First-principles data

Q: What does r2SCAN molecular dynamics give for one impact of a neutral 50 eV Ar atom on F-terminated Si(100)-(2×1) (one F per dimer atom) (incidence normal to the surface, impact site 0.1 Å from the uppermost Si atom, passing 0.59 Å from F sitting 1.5 Å above the top and 0.10 Å from Si sitting at the top, target at 0 K, depths relative to the host's topmost atom, positive down) (remark: one trajectory, not a mean)?
A: The slab kinetic energy at 0.8 fs is 0.00 eV, the slab kinetic energy at 5 fs is 0.00 eV, the slab kinetic energy at 9.2 fs is 0.04 eV, the slab kinetic energy at 13.6 fs is 1.87 eV, the slab kinetic energy at 16.7 fs is 8.72 eV and the slab kinetic energy at 19.1 fs is 17.66 eV.

Q: What does LAK on r2SCAN geometries give for an In atom (with a share of the trapped electrons; neighbours O at 2.06, 2.21 and 2.33 Å; nearest metal Ga at 2.70 Å; 2.45 Å from the defect) at interstitial H (charge -1; as a hydroxyl; nearest metals Zn at 2.3 Å, Zn at 2.4 Å, In at 2.4 Å, Zn at 2.5 Å and Ga at 3.3 Å) in amorphous In-Ga-Zn oxide (In:Ga:Zn = 2:1:2) (remark: such values missed their lab check, which had only other elements; a learned potential made the glass; it may ionize in a larger cell; metals trap two of the electrons, and in HSE06 such forms are almost never as stable as charge +1)?
A: The ¹¹⁵In quadrupole coupling C_Q (eQV_zz/h) is -392 MHz and the asymmetry parameter η of the electric field gradient tensor is 0.43.

Q: What does RPBE//r2SCAN+rVV10 give for the etch step (*Ge)(*Si)(*SiH)GeH + HCl(g) → (*Si)(*SiH)GeHCl + *GeH (HCl breaking the Ge-Ge back bond) on (100) surface of Si0.5Ge0.5 in the 2×1 reconstruction with one H at each end of every dimer (Ge site, starting neighbours H 1.54 Å, Si 2.40 Å, Si 2.46 Å, Ge 2.44 Å, the 2.44 Å bond breaks, 1.22 nm² surface cell) (remark: not checked against measurements; one random arrangement of the alloy)?
A: The reactant adsorption energy (negative if bound) is 0.13 eV and the E(product) − E(separated reactants) is 0.67 eV.

Task: estimate the PBEsol ΔSCF on r2SCAN+rVV10 geometries result for an O atom (bonded to Mo, and to Hf of the surface) of intact adsorbed MoO2Cl2 on (-111)-oriented monoclinic HfO2 with a hydroxylated surface holding 2.3 terminal OH, 2.3 bridged OH and 2.3 H2O per square nanometre (coverage = 0.76/nm2) (remark: its lab check passed, but had no case like this; a bond of the surface opens).
Answer: O 1s binding energy (referenced to the vacuum level of the adsorbate-free surface, calibrated to one measured line) 535.77 eV and O 1s binding energy shift relative to the substrate peak 0.89 eV

Task: estimate the r2SCAN ΔSCF result for the Al_Si–Cl_C complex in 4H-carborundum (4H polytype, charge 0, on the Si site with 4 C at 1.89 to 1.90 Å and the C site with 4 Si at 1.88 to 1.90 Å, atom: Al with 3 C at 1.91 Å and 1 Cl at 2.28 Å, part of the defect) (remark: such values missed their lab check, which had only other elements).
Answer: Al 2p XPS chemical shift vs. Al on the Si site (q = -1) 1.36 eV, initial-state contribution to the Al 2p core-level shift relative to substitutional Al on the Si site in charge state -1 1.30 eV and final-state relaxation contribution to the Al 2p BE shift (reference: Al on the Si sublattice at charge -1) 0.06 eV

Q: What does r2SCAN ΔSCF on r2SCAN+rVV10 geometries give for a Si atom (in Cl3Si; bonded to 3 Cl, and to N of the surface) of the adsorbed product of the step N-H* + SiCl4 → N-SiCl3* + HCl on TiN(111) with a full NH adlayer extending the nitrogen sublattice (coverage = 1.08/nm2) (remark: not checked against measurements; an idealized termination; the product may have lower forms)?
A: The shift in Si 2p3/2 core ionisation energy (binding energy plus adsorbate-free surface work function) relative to silicon attached to 4 Cl in SiCl4 gas is -4.82 eV, the initial-state Si 2p3/2 binding energy shift (vs. Si bound to 4 Cl in gaseous SiCl4, work function of the adsorbate-free surface added) is -2.43 eV and the final-state (FS) term of the Si 2p3/2 CLS (ref. Si bound to 4 Cl in SiCl4 gas, adsorbate-free surface WF added) is -2.39 eV.

Task: estimate the r2SCAN+rVV10 result for the etch step *RuO3 + *Cl → RuO3Cl(g) (the Ru is an adatom, and takes Cl from the terrace) on Ru(10-10) bearing 1.1 terrace Cl per nm² (0.92 nm² supercell) (remark: r2SCAN+rVV10's magnetism here may be an artefact; the saddle may be that of another motion).
Answer: Bader charge on the reacting Cl atom in the transition state -0.48 e

Task: estimate the PBEsol ΔSCF on r2SCAN+rVV10 geometries result for a surface Cu atom (bonded to O, and to Cl of the adsorbate; 0.6 Å below the adsorbate-free surface's top heavy atom) beside reacted SiH2Cl2 (split into ClH2Si (on Cu and O) and Cl (on Cu)) on clean (111)-oriented Cu2O surface (coverage = 0.81/nm2) (remark: its lab check passed, but had no case like this; another termination may be more stable; the surface is metastable, as it has a lower form; includes a rearrangement of the slab; other products may be lower; less sure for a transition metal in a compound).
Answer: Cu 2p3/2 binding energy shift relative to the substrate peak 0.33 eV

Q: What does optB86b-vdW on r2SCAN geometries give for Ge diffusion via vacancies in iridium monosilicide (Pnma) (substitutional on the Si site, paired with a Si vacancy, b < a < c setting) (remark: not checked against measurements)?
A: The vacancy–solute binding energy, positive for attraction is 0.11 eV.

Task: estimate the r2SCAN result for the asymmetric 69° grain boundary (-3 -7 5)/(3 -1 11) in L10 TiAl (remark: not checked against measurements; sensitive to the k-points).
Answer: grain boundary energy (γ_gb) 1.25 J m⁻²

Task: estimate the RPBE//r2SCAN+rVV10 result for the etch step *SH + *SH → *S + H2S(g) (H2S forming from SH and a neighbouring SH; once the site has reacted with 2 HCl) on zinc-blende-structure ZnS(110), clean (1.22 nm² supercell) (remark: not checked against measurements; other bonds change too; the initial surface may have a lower form).
Answer: ΔE_rxn (to adsorbed products) 0.64 eV

Task: estimate the r2SCAN ΔSCF result for a metal with a share of the trapped electrons at interstitial H (charge -1; with two electrons trapped on metals) in amorphous In-Zn oxide (In:Zn = 2:1) (remark: not checked against measurements; a learned potential made the glass; most sites may ionize in a larger cell; some sites aren't minima in HSE06; some sites include a lasting rearrangement of the glass; most sites are probably less stable than at charge +1).
Answer: Zn 2p binding energy shift scatter (1σ, 6 sites where the selected atom is Zn) 0.24 eV

Task: estimate the r2SCAN+rVV10 result for a PbTiO3(001) thin-film capacitor (polar tetragonal P4mm phase) with VN(001) electrodes at zero bias (short circuit) (film of 16 cation layers with TiO2 bottom and PbO top terminations, rocksalt VN electrodes matched to the film in-plane lattice, sharp interfaces, monodomain) (remark: not checked against measurements; the electrode is strained by up to 5.3%).
Answer: energy per unit area for upward polarization relative to downward 0.27 J m⁻²

Q: What does RPBE ΔSCF on r2SCAN+rVV10 geometries give for a Cl atom (in Cl2Nb; bonded to Nb, and to W of the surface; one of 2 alike) of reacted NbCl5 (split into Cl2Nb (on W) and 3 × Cl (on W)) on pristine W(110) (coverage = 0.88/nm2) (remark: not checked against measurements; other products may be lower)?
A: The ΔE_B(Cl 2p3/2) + Φ(adsorbate-free surface), relative to the average over 5 Cl bonded to Nb in gaseous NbCl5 is -1.93 eV.

Q: What does rev-vdW-DF2 on r2SCAN+rVV10 geometries give for the reaction Zr-O + HBr → Zr-Br + H-O of one molecule with one Zr-O bond in amorphous phase of ZrO2 (one representative bond, d(Zr–O) = 2.18 Å, forming ∠Zr–O–Zr = 102° and 103°, attacked Zr bound to 7 O, leaving O to 3 Zr) (remark: the same calculation in r2SCAN+rVV10 missed its lab check on reaction energies; a learned potential made the glass; other bonds change too; the search is unsure in glasses with a metal; the attacked bond doesn't fully break)?
A: The ΔE_r with respect to the isolated gas molecule and the empty glass host (exothermic if < 0) is 1.67 eV.

Task: estimate the ωB97X-D3(BJ) result for the abstraction Zn(CH3)2(g) + Cl(g) → Zn(CH2)(CH3)(g) + HCl(g).
Answer: length of the first reactant's carbon–hydrogen bond undergoing reaction 1.10 Å, Mayer bond order (MBO) of the reactive C–H bond in the first reactant 0.96, Zn partial charge in the first reactant (Hirshfeld scheme) 0.48 e and Hirshfeld charge of the reaction-site C atom in the first reactant -0.32 e

Task: estimate the HSE06 result for the Ge_Si–P_Si complex in β-trisilicon tetranitride (charge 0, spin 1/2, about C1 symmetry, nucleus: Si with 4 N at 1.74 Å, 4.52 Å from the atom with the most spin) (remark: this charge is never the stable one; the isotropic part lacks core polarization).
Answer: isotropic hyperfine interaction with the ²⁹Si nucleus -16.4 MHz and silicon-29 dipolar hyperfine coupling constant (A∥ − A_iso)/2 -0.94 MHz

Task: estimate the harmonic transition-state theory on rev-vdW-DF2 result for SiClCH3* → SiCH3* + Cl* on the Si/Ti-terminated C54-TiSi2(131) surface (lattice parameters a < b < c) (remark: this method missed its lab check on barriers).
Answer: log10 of the forward rate coefficient in s⁻¹ at 200 °C 11.4, log10 of the forward rate coefficient in s⁻¹ at 300 °C 11.5, log10 of the forward rate coefficient in s⁻¹ at 400 °C 11.6 and 300 °C reverse rate constant per site at unit coverages, log10(k/s⁻¹) 2.8

Q: What does HSE06 give for nitrogen on the silicon site near the Si2N2O/silicon(001) interface (at a depth of 3.9 Å in the Si from interface 1) (remark: one site in one model; this method missed its lab check)?
A: The E_t − E_v (0/-1), Si is 0.78 eV.

Task: estimate the PBEsol on r2SCAN+rVV10 geometries result for a superlattice of alternating (100) layers of anatase TiO2 and GeO2 (3 and 1 cation planes in turn, stress-free, space group Pmma, the ideal anatase cell's axes) (remark: this method missed its lab check).
Answer: electronic dielectric constant along a 6.09, bb component of the electronic dielectric tensor 6.11 and high-frequency relative permittivity parallel to the c axis 5.77

Q: What does LAK on r2SCAN geometries give for a Ga atom (bonded to 4 O; 3.36 Å from the defect) at interstitial H (charge +1; as a hydroxyl; nearest metals Ga at 2.4 Å, Ga at 2.4 Å, Ga at 2.5 Å, Ga at 2.9 Å and Zn at 3.1 Å) in amorphous ternary oxide containing gallium and zinc in a mole ratio of 5 to 1 (remark: such values missed their lab check; a learned potential made the glass)?
A: The ⁷¹Ga C_Q is 26.5 MHz.

Q: What does r2SCAN give for diffusion of the interstitial Cu along the (11-22) twin boundary in WC-type TaN (remark: not checked against measurements)?
A: The defect segregation energy, E_seg, from the TaN bulk to the boundary (negative for attraction) is -7.62 eV.

Q: What does rev-vdW-DF2 give for Al(CH3)3* → Al(CH3)2* + CH3* over Rh(211) precovered with acetylacetonate at 1.7 nm⁻² (1.78 nm² cell, acac: acetylacetonate) (remark: this method missed its lab check on clean surfaces' barriers; an adsorbed state may be short-lived; it may split as it lands; only an estimate, as no saddle converged)?
A: The forward activation barrier from the adsorbed reactant is 0.29 eV.

Task: estimate the PBEsol result for cobalt monoaluminide (Pm-3m) (pure shear stress on the (110) plane in the [1-11] direction) (remark: not checked against measurements).
Answer: engineering shear strain γ_m corresponding to the stress maximum 31.5 %

Q: What does binary-encounter-Bethe (BEB) theory on G0W0 levels//ωB97X-D3(BJ) give for gaseous SnMe2I2 (name: diiododimethyltin) (remark: not checked against measurements)?
A: The k_ion (Maxwellian electrons, k_BT = 2 eV) is 1.1e-15 m³/s, the k_ion (Maxwellian electrons, k_BT = 3 eV) is 7.6e-15 m³/s, the k_ion (Maxwellian electrons, k_BT = 5 eV) is 4.3e-14 m³/s and the k_ion (Maxwellian electrons, k_BT = 10 eV) is 1.9e-13 m³/s.

Q: What does r2SCAN+rVV10 give for a freestanding (0001)-oriented film of wurtzite ZnO (P63mc, 10 cation layers thick) (2×2 supercell of area 36 Å², with 1 O²⁻ transferred across the film from its negative to its positive face) (remark: not checked against measurements; the relaxation didn't fully converge)?
A: The interlayer spacing between cation layers 1 and 2 (numbered from the positively polarized surface) is 2.604 Å, the interlayer spacing between cation layers 2 and 3 (numbered from the positively polarized surface) is 2.598 Å, the interlayer spacing between cation layers 3 and 4 (numbered from the positively polarized surface) is 2.606 Å, the interlayer spacing between cation layers 4 and 5 (numbered from the positively polarized surface) is 2.605 Å, the interlayer spacing between cation layers 5 and 6 (numbered from the positively polarized surface) is 2.604 Å and the interlayer spacing between cation layers 6 and 7 (numbered from the positively polarized surface) is 2.606 Å.

Q: What does DLPNO-CCSD(T)/CBS//B3LYP-D4 plus ωB97M-V/SMD solvation give for the aqueous cleavage of the Si-O bond of SiH(CH3)2-OSiH3 (a cluster model of a silylated oxide or low-k film) by acid hydrolysis with H3O⁺ (3 further explicit waters, etchant at 1 mol/L, associative path) (remark: this method missed its lab check; probably too high, as the hydronium must stay beside the bond)?
A: The Δ‡G at 25 °C (greatest increase from the reactants or any preceding local minimum) is 90.3 kJ mol⁻¹ and the common logarithm of the transition-state theory (TST) rate per bond per second in 1 molar etchant at 25 °C is -3.0.

Q: What does r2SCAN give for a Si dangling bond (backed by three O) after H addition, near the SiO2/Si(110) interface (model 2) (3.5 Å from interface 1 on the amorphous SiO2 side) (remark: one site in one model; this method missed its lab check)?
A: The Si–H separation at charge state 0 is 1.453 Å, the harmonic Si-H stretch wavenumber, charge state 0 is 2411 cm^-1, the fundamental Si-H stretch frequency (anharmonic), charge state 0 is 2356 cm^-1, the harmonic Si-D stretch wavenumber at charge state 0 is 1735 cm^-1 and the anharmonic Si–D stretching-mode wavenumber (q = 0) is 1706 cm^-1.

Task: estimate the HSE06 result for Ge_Y in cubic yttrium(III) oxide (6-coordinate Y site, mean Y–O bond length 2.28 Å, spin-only moments 0 μB (charge -1) and 1 μB (charge -2), charge -1 in a higher-lying local minimum) (remark: one vibration describes it poorly; such barriers missed their lab check, and real ones can be far lower).
Answer: classical e⁻ capture barrier (CCD curve crossing, q_initial = -1) 0.16 eV

Q: What does HSE06 on r2SCAN+rVV10 geometries give for GaN with dual cation substitution by Mg (25%) and Sn (25%) in the layered-hexagonal (h-BN-type) phase, layers held planar (zero pressure, one Ga24Mg12Sn12N48 SQS) (remark: not checked against measurements)?
A: The total energy difference with respect to the wurtzite phase is 292.7 meV per formula unit.

Q: What does r2SCAN+rVV10 on rev-vdW-DF2 geometries give for an ordered monolayer of the thiol C8H18S (R-SH → RS* + ½ H2, R = octyl) on pristine Nb(110) (remark: this kind of calculation missed its lab check)?
A: The surface density that minimises the energy per adsorbed molecule (3.72, 4.34 and 5.21 compared) is 4.34 molecules/nm².

Q: What does HSE06 + one-dimensional multiphonon theory give for Be on Ga's site next to Zn on Ga's site in wurtzite GaN (P63mc) (net spin 1 μB at charge -1 and 0 μB at charge -2) (remark: the pair isn't bound at some charges; such values missed their lab check badly, and real capture can be far faster)?
A: The σ_n(T = 300 K) for direct multiphonon capture of an electron at a defect of charge -1 is 7e-23 cm², the σ_n(T = 150 K) for direct multiphonon capture of an electron at a defect of charge -1 is 1.3e-24 cm², the σ_n(T = 450 K) for direct multiphonon capture of an electron at a defect of charge -1 is 1.3e-21 cm², the nonradiative electron capture coefficient at 300 K, direct multiphonon emission, for a center initially in charge state -1 is 1.8e-15 cm³/s and the thermal activation energy of σ_n near 300 K, electron capture at q = -1 is 0.18 eV.